Q: What does HSE give for Zr3Ta3SiGe2 in #174?
A: The cell volume per atom is 18.2 Å³ per atom.

Task: estimate the GGA-PBEsol result for NiAu4Sn10 in R-3m.
Answer: cell volume per atom 23.8 Å³ per atom